First-principles data

W<sub>2</sub>Re<sub>3</sub>Be (P6<sub>3</sub>/mmc, #194)
functional: r²SCAN
total magnetic moment per atom: 0.00 Bohr magnetons per atom

Zr<sub>2</sub>Ni<sub>3</sub>Si<sub>4</sub> (Cmce, #64)
functional: r²SCAN
total magnetic moment per atom: 0.00 Bohr magnetons per atom

β-Dy<sub>2</sub>B<sub>4</sub>O<sub>9</sub>
functional: HSE06
remark: 4f moments left out
total magnetic moment per atom: 0.00 Bohr magnetons per atom

L21 ScPd<sub>2</sub>Al
functional: r²SCAN
total magnetic moment per atom: 0.00 Bohr magnetons per atom

Th<sub>2</sub>SbI<sub>2</sub> (R-3m, #166)
functional: r²SCAN
total magnetic moment per atom: 0.00 Bohr magnetons per atom

Y2MgGeO6 (R3)
functional: r²SCAN
total magnetic moment per atom: 0.00 Bohr magnetons per atom

RhPdCd<sub>2</sub>H (P4/mmm, #123)
functional: r²SCAN
total magnetic moment per atom: 0.00 Bohr magnetons per atom

NbAu<sub>2</sub> (P6/mmm, #191)
functional: GGA-PBE
total magnetic moment per atom: 0.00 Bohr magnetons per atom

copper metaphosphate (C2, #5)
functional: r²SCAN
remark: the magnetic order is undecided
total magnetic moment per atom: 0.11 Bohr magnetons per atom

Ba<sub>2</sub>MoF<sub>6</sub> (Cmce, #64)
functional: r2SCAN+U
remark: the magnetic order is undecided
total magnetic moment per atom: 0.44 Bohr magnetons per atom

Ac<sub>3</sub>SnSe<sub>3</sub> (C2, #5)
functional: r2SCAN+rVV10
total magnetic moment per atom: 0.00 Bohr magnetons per atom

LiCoF<sub>4</sub> (I4<sub>1</sub>md, #109)
functional: r²SCAN
total magnetic moment per atom: 0.00 Bohr magnetons per atom

LaCu3V4O12 (Im-3)
functional: r²SCAN
total magnetic moment per atom: 0.10 Bohr magnetons per atom

Na<sub>3</sub>AuSe<sub>2</sub> (R-3c, #167)
functional: r²SCAN
total magnetic moment per atom: 0.00 Bohr magnetons per atom

BiZnO<sub>2</sub>I (P4mm, #99)
functional: GGA-PBE
total magnetic moment per atom: 0.00 Bohr magnetons per atom

NiIr<sub>5</sub>Si<sub>2</sub> (I422, #97)
functional: r²SCAN
total magnetic moment per atom: 0.11 Bohr magnetons per atom

Ta<sub>3</sub>Fe<sub>3</sub>B<sub>2</sub>C (P-62m, #189)
functional: GGA-PBE
total magnetic moment per atom: 0.00 Bohr magnetons per atom

Sm<sub>2</sub>CoCrO<sub>6</sub> (P2<sub>1</sub>/c, #14)
functional: r²SCAN
remark: 4f moments left out
total magnetic moment per atom: 0.00 Bohr magnetons per atom

potassium diselenide (P-62m, #189)
functional: r²SCAN
total magnetic moment per atom: 0.00 Bohr magnetons per atom

RbV2OTe2 (P4/mmm)
functional: r²SCAN
total magnetic moment per atom: 0.00 Bohr magnetons per atom

YAgS<sub>2</sub> (R-3m, #166)
functional: r2SCAN+rVV10
total magnetic moment per atom: 0.00 Bohr magnetons per atom

Na<sub>2</sub>Cu<sub>5</sub>S<sub>5</sub> (P6<sub>3</sub>/mmc, #194)
functional: r²SCAN
total magnetic moment per atom: 0.00 Bohr magnetons per atom

Ba4Fe4O9F2 (P2)
functional: r²SCAN
total magnetic moment per atom: 0.00 Bohr magnetons per atom

BaSiF6 (P63mc)
functional: r²SCAN
total magnetic moment per atom: 0.00 Bohr magnetons per atom

ammonium hydride (F-43m, #216)
functional: r²SCAN
total magnetic moment per atom: 0.00 Bohr magnetons per atom

AgSbP<sub>2</sub>Se<sub>6</sub> (P-31c, #163)
functional: r2SCAN+rVV10
total magnetic moment per atom: 0.00 Bohr magnetons per atom

NaIrO<sub>3</sub> (Imma, #74)
functional: r²SCAN
remark: the magnetic order is undecided
total magnetic moment per atom: 0.37 Bohr magnetons per atom

Ho<sub>3</sub>Hg (Pnma, #62)
functional: GGA-PBE
remark: 4f moments left out
total magnetic moment per atom: 0.00 Bohr magnetons per atom

HgSnF<sub>8</sub> (P-1, #2)
functional: optB86b-vdW
total magnetic moment per atom: 0.00 Bohr magnetons per atom

TlSr<sub>3</sub>Fe<sub>4</sub>O<sub>12</sub> (Amm2, #38)
functional: r2SCAN+U
remark: the magnetic order is undecided
total magnetic moment per atom: 0.38 Bohr magnetons per atom

Ba<sub>7</sub>Mn<sub>16</sub>P<sub>16</sub> (C2/m, #12)
functional: r²SCAN
total magnetic moment per atom: 0.00 Bohr magnetons per atom

Na<sub>3</sub>InThO<sub>5</sub> (Cm, #8)
functional: r²SCAN
total magnetic moment per atom: 0.00 Bohr magnetons per atom